When the reaction F* + H* → HF(g) (recombinative desorption) at two bonded surface atoms (Si-F and Si-H) on otherwise H-covered Si(110) (1.25 nm² cell) is calculated with rev-vdW-DF2//r2SCAN+rVV10 (remark: not checked against measurements), the reaction energy (to the separated products) is 3.01 eV, the reaction energy (to the adsorbed products, before desorption) is 2.78 eV and the desorption energy of the gaseous product is 0.23 eV.
We ran HSE06 on the Bi_Mo defect in 2H-MoS2 (space group P63/mmc) (remark: spin-orbit coupling matters here, and is left out; this method missed its lab check) and found that its transition level above valence band (0/-1) is 0.46 eV and its transition level below conduction band (0/-1) is 0.99 eV.
When [Si(C3H2O4)(C3H3O4)(OH)(H2O)2](aq) (octahedral, singlet, ligand bound by 3 carboxyl O, protonated at carboxyl O; ligand, in any protonation state: malonate) is calculated with ωB97M-V/SMD//B3LYP-D4 with no outer waters, the HOMO energy is -10.400 eV, the LUMO energy (may be a diffuse state) is 0.689 eV, the continuum solvation energy is -159.8 kJ/mol and the dipole moment is 12.63 D.
We ran HSE06 on r2SCAN geometries on an In atom (bonded to 5 O; 2.91 Å from the defect) at interstitial H (charge -1; as H on metal; nearest metals Ga at 1.6 Å, In at 2.9 Å, Zn at 2.9 Å, In at 3.1 Å and Zn at 3.1 Å) in amorphous InGaZnO4 with a low mass density of 4.75 g cm⁻³ (remark: such values missed their lab check, which had only other elements; a learned potential made the glass; the structure isn't a minimum in HSE06; usually not the lowest form at this charge; includes a lasting rearrangement of the glass) and found that its quadrupole coupling C_Q of ¹¹⁵In is 295 MHz.
When aqueous-phase Si–N bond breaking by H3PO4 in silicon nitride modeled by the Si(NH2)(OH)2-NHSiH3 cluster (3 added explicit waters, c(etchant) = 1 mol/L, along the associative path) is calculated with ωB97M-V/C-PCM//B3LYP-D4 (remark: this method missed its lab check), the Gibbs energy of the reactant complex relative to the separated reactants (25 °C) is -12.7 kJ/mol, the Gibbs energy of the first transition state relative to the separated reactants (Si-O forms, 25 °C) is 8.3 kJ/mol, the Gibbs energy of the first intermediate relative to the separated reactants (adduct, 25 °C) is -37.0 kJ/mol, the Gibbs energy of the second transition state relative to the separated reactants (H transfer, 25 °C) is 2.6 kJ/mol, the Gibbs energy of the second intermediate relative to the separated reactants (adduct, 25 °C) is -27.2 kJ/mol and the Gibbs energy of the third transition state relative to the separated reactants (Si-N breaks, 25 °C) is -12.0 kJ/mol.
We ran binary-encounter-Bethe (BEB) theory on Hartree-Fock orbitals with an ωB97M-V threshold on gaseous BHEt2 (name: diethylborane) (remark: not checked against measurements) and found that its electron-impact ionization rate coefficient (Maxwellian electrons, kT = 2 eV) is 1.9e-16 m³/s, its electron-impact ionization rate coefficient (Maxwellian electrons, kT = 3 eV) is 1.9e-15 m³/s, its electron-impact ionization rate coefficient (Maxwellian electrons, kT = 5 eV) is 1.5e-14 m³/s and its electron-impact ionization rate coefficient (Maxwellian electrons, kT = 10 eV) is 8.6e-14 m³/s.
We ran r2SCAN+rVV10 on tetragonal HfO2:Lu,Nb (P42/nmc, 3.12% Lu and 3.12% Nb relative to all cations) (σ = 0, single SQS configuration, Hf30LuNbO64) and found that its effective coordination number of Lu is 7.5, its mean bond length of Lu is 2.263 Å, its effective coordination number of Hf is 6.6, its mean bond length of Hf is 2.138 Å, its effective coordination number of Nb is 4.3 and its mean bond length of Nb is 1.919 Å.
We ran ωB97M-V//ωB97X-D3(BJ) on the gas-phase dissociation TaCl4I → TaCl4 + I (remark: not checked against measurements; includes a large, rough spin-orbit shift) and found that its bond dissociation energy at 0 K is 1.93 eV.
When Cl adatom layer on the (111) face of rhodium (1.01 nm² of surface per periodic cell) is calculated with rev-vdW-DF2, the work function (6.0 per nm²) is 5.45 eV, the mean Bader charge per adsorbate (6.0 per nm²) is -0.36 e, the work function (7.0 per nm²) is 5.65 eV, the mean Bader charge per adsorbate (7.0 per nm²) is -0.36 e, the work function (7.9 per nm²) is 5.85 eV and the mean Bader charge per adsorbate (7.9 per nm²) is -0.35 e.
We ran r2SCAN ΔSCF on HSE06 geometries on an O atom (bonded to 1 Si at 1.62 Å, 1 Zn at 2.18 Å and 1 In at 2.20 Å; 0.6 Å into the amorphous InGaZnO4 from the interface) in a stack of amorphous SiO2 on amorphous InGaZnO4 (remark: atoms' shifts narrowly missed their lab check; one small model of the interface) and found that its core-level O 1s binding-energy shift (relative to the mean line inside the amorphous InGaZnO4) is 0.31 eV.
We ran r2SCAN + Boltzmann transport with a constant relaxation time on Zr2Ni12P7 (space group P-6) (geometry optimized at the r²SCAN level) (remark: this method missed its lab check on Hall coefficients for a constant mean free path; the mean Hall coefficient's sign depends on the scattering that is assumed; so anisotropic that a polycrystal's value can lie far from the mean) and found that its ordinary weak-field Hall coefficient at 295 K (negative if electron-like) (field along a) is 5.63 ×10⁻¹⁰ m³/C, its ordinary weak-field Hall coefficient at 295 K (negative if electron-like) (field along c) is -6.33 ×10⁻¹⁰ m³/C and its ordinary weak-field Hall coefficient at 295 K (negative if electron-like) (averaged over directions) is 1.65 ×10⁻¹⁰ m³/C.
We ran ωB97X-D3(BJ) on gaseous ZrH4⁺ (doublet, rearranged, cation of: zirconium tetrahydride) and found that its shortest Zr-H distance is 1.810 Å.
We ran B2GP-PLYP-D3(BJ)//ωB97X-D3(BJ) on the gas-phase dissociative electron attachment e⁻ + TeH(SiMe3) → Te(SiMe3)⁻ + H (remark: not checked against measurements) and found that its thermochemical threshold energy at 0 K is 0.52 eV.
When the reaction [C2H5O]* + MoOCl4 → Cl* + [C2H5O]MoOCl3 at a full inhibitor layer of ethanol (bound by EtOH → C2H5O* + ½ H2; 6.7 per nm²) on bare W(110) (1.48 nm² cell, gas at 10 Pa) is calculated with transition-state theory on rev-vdW-DF2//r2SCAN+rVV10 (remark: not checked against measurements; a lower path may exist; each molecule is taken to wait as the bound ion; with estimated vibrations), the log10 of the reaction probability per collision (400 °C) is 0.0.
We ran RPBE on a cluster of 6 rhodium atoms on the ruthenium (0001) surface with a quarter monolayer of oxygen ordered (2×2) in hcp hollow sites (lowest total energy among the structures sampled, no cluster-surface reaction) (remark: the same calculation in r2SCAN+rVV10 missed its lab check; a larger cell may hold a lower, longer shape; rests on an intact structure that is metastable against reacting with the surface) and found that its binding energy per atom against isolated adatoms (positive if bound) is 0.60 eV, its energy to detach one atom as an isolated adatom is 1.01 eV, its energy per atom relative to the bulk metal is 0.90 eV, its binding energy per atom against free atoms (positive if bound) is 4.08 eV, its energy to split into adsorbed clusters of 4 and 2 atoms is 1.20 eV and its energy to split into adsorbed clusters of 3 and 3 atoms is 1.02 eV.
When the gas-phase abstraction Al(CH3CH(CH3)O)(CH3)2 + CH3 → Al(CH3CH(CH3)O)(CH2)(CH3) + CH4 is calculated with PW6B95-D3(BJ)//ωB97X-D3(BJ), the reaction enthalpy at 298 K is -26.6 kJ/mol.
We ran r2SCAN on HSE06 geometries on the Li_i defect in monoclinic HfO2 (space group P21/c) (charge 0, spin 1/2, about C1 symmetry, nucleus: Hf with 7 O at 2.05 to 2.23 Å, 3.3 Å from the atom with the most spin) (remark: this charge is never the stable one) and found that its net spin on the atom (in its Voronoi cell) is 0.034 electrons.
We ran HSE06 on gadolinium-doped wurtzite Al0.67Sc0.33N (8.33% of cation sites) (zero pressure, one Al28Sc16Gd4N48 SQS, single-domain state) (remark: not checked against measurements) and found that its piezoelectric constant e33 is 2.50 C/m², its piezoelectric constant e31 is -0.69 C/m², its piezoelectric constant e15 is -0.28 C/m² and its piezoelectric constant e31,f of a clamped film is -2.31 C/m².
We ran r2SCAN+rVV10 on the reaction H* + H* → H2(g) (recombinative desorption) at an adatom and the nearest rest atom (Si-H and Ge-H) on otherwise clean Si(111)-2x2 adatom structure (cell cross-section 1.54 nm² parallel to the surface) (remark: this method missed its lab check on barriers) and found that its activation barrier is 2.07 eV and its reverse barrier (from the adsorbed products) is 0.90 eV.
We ran CCSD(T)//PBE0-D3(BJ) on the gas-phase reaction Hf(NMe2)3(OtBu) → Hf(NMe2)3 + OtBu (remark: not checked against measurements) and found that its bond dissociation enthalpy at 298 K is 529.0 kJ/mol.
When the gas-phase reaction ZnH(NEtMe) → ZnH + NEtMe is calculated with CCSD(T)//PBE0-D3(BJ) (remark: not checked against measurements), the bond dissociation enthalpy at 298 K is 319.4 kJ/mol.
We ran r2SCAN + SOC + Boltzmann transport with a constant mean free path on Au4Al (space group P213) (geometry optimized at the r²SCAN level) (remark: not checked against measurements) and found that its transverse orbital magnetoresistance Δρ/ρ (averaged over three axes, with field times mean free path at 100 T nm) is 4.6 %, its transverse orbital magnetoresistance Δρ/ρ (averaged over three axes, with field times mean free path at 1000 T nm) is 100 %, its longitudinal orbital magnetoresistance Δρ/ρ (averaged over three axes, with field times mean free path at 100 T nm) is 2.0 % and its longitudinal orbital magnetoresistance Δρ/ρ (averaged over three axes, with field times mean free path at 1000 T nm) is 24 %.
When a Zn atom (bonded to 4 O; to 5 O without the defect; 3.99 Å from the defect) at an O vacancy (charge +2; the missing O was bonded to 1 In and 2 Ga; nearest metals Ga at 2.1 Å, In at 2.4 Å, Ga at 2.5 Å, Ga at 3.2 Å and Ga at 3.4 Å) in non-crystalline In–Ga–Zn oxide with [In]:[Ga]:[Zn] = 1:2:1 is calculated with r²SCAN (remark: such values missed their lab check; a learned potential made the glass; the sign means little, as η is near 1), the quadrupole coupling C_Q of ⁶⁷Zn is -18.4 MHz and the field-gradient asymmetry η is 0.90.
We ran HSE06 on Cu on Pb's site in tetragonal PbTiO3 (space group P4mm) (remark: less sure for a partly filled d or f shell; the host's gap is unsure; this method missed its lab check) and found that its transition level above valence band (+1/0) is 0.30 eV, its transition level below conduction band (+1/0) is 2.84 eV, its transition level above valence band (0/-1) is 2.31 eV and its transition level below conduction band (0/-1) is 0.83 eV.
When AlCl3 adsorbed on amorphous Si3N4 with 4.3 F and 4.3 NH per nm² (non-dissociative adsorption, θ = 0.86 nm⁻²) is calculated with r2SCAN+rVV10 (remark: not checked against measurements; one small patch, and a learned potential made the glass; counts from the monomer, though the vapour can be largely dimers; the surface is metastable, as it has a lower form), the adsorption energy (negative if bound) is -1.75 eV.
We ran r2SCAN+rVV10 on polar orthorhombic (Pca21) HfO2 with Gd on 12.5% of the cation sites and compensating vacancies on 3.12% of the O sites ((111) thin film under +2% epitaxial strain, equal biaxial, one Hf28Gd4O62 SQS supercell, single-domain, Cartesian 1 along the longest lattice vector of the polar cell, 3 along +P with fluorite as the zero of polarization) (remark: not checked against measurements; functionals disagree widely) and found that its piezoelectric constant e33 is -0.93 C/m².
When the Ru_i defect in bixbyite Y2O3 is calculated with DD-RSH-CAM, the distance from the Ru atom to its nearest neighbour, O (charge +6) is 1.91 Å, the distance from the Ru atom to its nearest neighbour, O (charge +5) is 1.93 Å, the distance from the Ru atom to its nearest neighbour, O (charge +4) is 1.94 Å, the distance from the Ru atom to its nearest neighbour, O (charge +3) is 2.08 Å, the distance from the Ru atom to its nearest neighbour, O (charge +2) is 2.16 Å and the distance from the Ru atom to its nearest neighbour, O (charge +1) is 2.20 Å.
We ran r2SCAN on r2SCAN+rVV10 geometries on a C atom (in C6H6N; bonded to N and 2 C, and to Mo of the surface) of the adsorbed product of the step aniline → NHPh* + H* (aniline dissociates at a bond to H) on clean Mo(110) (at a coverage of 0.89/nm²) (remark: the product may have lower forms) and found that its Bader charge of C (ground state) is 0.27 e, its Bader charge of C (with the core hole, counting its charge) is -0.85 e and its adsorbate's gain of Bader electrons with the core hole (which overstates the charge transfer) is 0.90.
When the reaction Si-O + H2O → Si-OH + H-O of one molecule with one Si-O bond in Zn2SiO4 (amorphous) (attack at Si with 4 O nearest neighbors, breaking a typical 1.62 Å bond to O, which has 1 Si and 2 Zn neighbors and bond angles of 120° and 141° with that bond) is calculated with PBE0-D3(BJ) on r2SCAN+rVV10 geometries (remark: the same calculation in r2SCAN+rVV10 missed its lab check on reaction energies; a learned potential made the glass; other bonds change too; the search is unsure in glasses with a metal; the attacked bond doesn't fully break), the reaction energy (from the free gas and the empty glass, negative if favourable) is 0.34 eV.
When gaseous TiO (name: titanium monoxide) is calculated with ωB97M-V//ωB97X-D3(BJ) (remark: not checked against measurements), the vertical ionization energy is 6.82 eV, the vertical electron affinity is 1.19 eV, the adiabatic electron affinity is 1.22 eV and the anion vertical detachment energy is 1.24 eV.
We ran r²SCAN on interstitial Al in Os2Al3 (space group I4/mmm) (Al-Al dumbbell on Al's site, oriented about ⟨010⟩) and found that its relaxation volume (125-site supercell) is 23.9 Å³.
We ran B2GP-PLYP-D3(BJ)//ωB97X-D3(BJ) on the gas-phase dissociation Et2O → OEt + C2H5 (parent molecule: diethyl ether) (remark: not checked against measurements; a structure keeps a stray imaginary mode) and found that its bond dissociation energy at 0 K is 3.50 eV.